wurtzite AlN (P63mc), Ga on Al's site next to Hf on Al's site, charge 0, spin 1/2, about C1 symmetry, nucleus: Al with 4 N at 1.87 to 1.90 Å, 5.33 Å from the atom with the most spin; HSE06 (remark: the isotropic part lacks core polarization); ²⁷Al isotropic hyperfine coupling constant 25.3 MHz; ²⁷Al anisotropic hyperfine constant b (A∥ = a + 2b) 1.23 MHz
alpha-Al2O3 (R-3c), interstitial Ni, charge +1, spin 1/2, about Ci symmetry, nucleus: Al with 6 O at 1.83 to 2.03 Å, 2.81 Å from the atom with the most spin, mean of 2 alike; DD-PBE0 on HSE06 geometries (remark: the isotropic part lacks core polarization); ²⁷Al isotropic hyperfine coupling constant -1.12 MHz; ²⁷Al anisotropic hyperfine constant b (A∥ = a + 2b) 0.87 MHz